DFT results

According to SOGGA, ZrTiC (No. 12) has an electronic density of states near the Fermi level (within about 0.2 eV) of 0.598 states/eV per atom.

At the LDA level, the (100) CoNi3 surface (No. 44) (t_film = 3.7 Å) (remark: doubtful) shows an electronic density of states near the Fermi level (within about 0.2 eV) of 1.811 states/eV per atom and a DOS spin polarization near EF of -77.03 %.

At the r²SCAN level, the (101) surface of NbPt3Al2 (P4/mmm) (10.9 Å film) shows an electronic density of states near the Fermi level (within about 0.2 eV) of 0.407 states/eV per atom.

At the r²SCAN level, the (100) Ti2NiAl surface (No. 139) (t_film = 10.3 Å) shows an electronic density of states near the Fermi level (within about 0.2 eV) of 0.983 states/eV per atom.

At the r2SCAN+SOC level, the (100) EuC2 surface (No. 139) (t_film = 3.8 Å) shows an electronic density of states near the Fermi level (within about 0.2 eV) of 2.159 states/eV per atom, a highest spin magnetic moment among all atomic sites of 6.448 Bohr magnetons and a maximum absolute site-resolved orbital moment m_orb of 0.356 Bohr magnetons.

According to r2SCAN+rVV10, the (101) Ti2TaCo3 surface (No. 123) (t_film = 5.5 Å) has an electronic density of states near the Fermi level (within about 0.2 eV) of 0.955 states/eV per atom.

According to PBEsol, the (11-20) Nb2AuC surface (No. 160) (t_film = 6.2 Å) has an electronic density of states near the Fermi level (within about 0.2 eV) of 0.484 states/eV per atom.

At the r²SCAN level, Ni3Ge2 (No. 51) shows an electronic density of states near the Fermi level (within about 0.2 eV) of 0.499 states/eV per atom.

According to PBEsol, the (0001) Fe5Co2 surface (No. 166) (t_film = 11.3 Å) has an electronic density of states near the Fermi level (within about 0.2 eV) of 0.865 states/eV per atom, a DOS spin polarization near EF of -47.64 % and a highest spin magnetic moment among all atomic sites of 2.808 Bohr magnetons.

At the r²SCAN level, the (11-20) surface of CoPtNi2Si5 (P3m1) (5.6 Å film) shows an electronic density of states near the Fermi level (within about 0.2 eV) of 0.385 states/eV per atom.

At the EV93 level, a (100) film of CaPd4In2 (about 8 Å thick (on the ordered crystal's own axes)) (remark: doubtful) shows an electronic density of states near the Fermi level (within about 0.2 eV) of 0.471 states/eV per atom.

According to WC, the (100) LaRhGeO surface (No. 129) (t_film = 6.2 Å) has an electronic density of states near the Fermi level (within about 0.2 eV) of 0.402 states/eV per atom.

At the MS-PBEl level, the (110) SnTe3 surface (No. 123) (t_film = 18.9 Å) shows an electronic density of states near the Fermi level (within about 0.2 eV) of 0.414 states/eV per atom.

At the PBEsol level, the (100) Fe4Co3 surface (No. 139) (t_film = 7.0 Å) shows an electronic density of states near the Fermi level (within about 0.2 eV) of 0.991 states/eV per atom, a DOS spin polarization near EF of -60.43 % and a highest spin magnetic moment among all atomic sites of 2.953 Bohr magnetons.

At the HISS level, the (11-20) Au2Sn3 surface (No. 167) (t_film = 10.9 Å) shows an electronic density of states near the Fermi level (within about 0.2 eV) of 0.390 states/eV per atom.

According to HSE06, Ca6ZnGa (I4/mmm) has an electronic density of states near the Fermi level (within about 0.2 eV) of 0.560 states/eV per atom.

According to LDA, the (100) WZnAl2 surface (No. 119) (t_film = 9.2 Å) has an electronic density of states near the Fermi level (within about 0.2 eV) of 0.469 states/eV per atom.

At the PBEsol level, the (110) Ru2Ni2Cu surface (No. 139) (t_film = 3.7 Å) shows an electronic density of states near the Fermi level (within about 0.2 eV) of 1.503 states/eV per atom.

At the HSE06 level, the (11-20) surface of Hf2CSn (R3m) (6.6 Å film) shows an electronic density of states near the Fermi level (within about 0.2 eV) of 0.545 states/eV per atom.

At the LDA level, YRh2Zn2 (No. 127) shows an electronic density of states near the Fermi level (within about 0.2 eV) of 0.320 states/eV per atom.

At the PBEsol+SOC level, USbS (No. 129) shows an electronic density of states near the Fermi level (within about 0.2 eV) of 1.349 states/eV per atom, a highest spin magnetic moment among all atomic sites of 1.879 Bohr magnetons and a maximum absolute site-resolved orbital moment m_orb of 2.350 Bohr magnetons.

At the r²SCAN level, a (001) slab of ScVSb (ca. 13 Å thick, in the ordered crystal's own setting, outermost Sc sites occupied by Y) shows an electronic density of states near the Fermi level (within about 0.2 eV) of 0.648 states/eV per atom, a DOS spin polarization near EF of -1.38 % and a highest spin magnetic moment among all atomic sites of 0.501 Bohr magnetons.

According to LDA, the (100) ordered W0.5Mo0.5 surface (No. 129) (t_film = 8.9 Å) (remark: doubtful) has an electronic density of states near the Fermi level (within about 0.2 eV) of 0.840 states/eV per atom.

According to SCAN+rVV10, a (101) slab of NbPd (approx. thickness: 9 Å, orientation: {111} (parent cubic basis), substitution: Cd for outermost Nb) has an electronic density of states near the Fermi level (within about 0.2 eV) of 0.714 states/eV per atom.

According to HISS+SOC, Y3Au4Ga2 (No. 12) has an electronic density of states near the Fermi level (within about 0.2 eV) of 0.381 states/eV per atom.

At the r2SCAN+D3(BJ) level, a two-dimensional structure of CuBi (No. 51) (layer count 1) shows an electronic density of states near the Fermi level (within about 0.2 eV) of 0.272 states/eV per atom.

At the WC level, the (110) surface of Mg5NiZn4 (P4/mmm) (4.5 Å film) (remark: doubtful) shows an electronic density of states near the Fermi level (within about 0.2 eV) of 0.424 states/eV per atom.

According to HISS, the (110) Y3NbRu4 surface (No. 123) (t_film = 9.3 Å) has an electronic density of states near the Fermi level (within about 0.2 eV) of 0.472 states/eV per atom.

According to r2SCAN+SOC, the (110) Hf5Pd3 surface (No. 123) (t_film = 11.4 Å) has an electronic density of states near the Fermi level (within about 0.2 eV) of 0.779 states/eV per atom.

At the PBEsol level, HfTiGe (No. 139) shows an electronic density of states near the Fermi level (within about 0.2 eV) of 0.863 states/eV per atom, a GH of 70.11 GPa, a Young's modulus (Voigt–Reuss–Hill average) of 180.5 GPa, a C11 of 186.1 GPa, a C12 of 135.4 GPa and a C13 of 84.50 GPa.

According to LDA, the (110) PdAuSn surface (No. 107) (t_film = 15.0 Å) has an electronic density of states near the Fermi level (within about 0.2 eV) of 0.336 states/eV per atom.

According to HSE03, the (001) TaSn surface (No. 198) (t_film = 10.8 Å) has an electronic density of states near the Fermi level (within about 0.2 eV) of 0.387 states/eV per atom.